Cu6GaO8 (Fm-3m, #225) / r²SCAN / formation energy: -0.9 eV/atom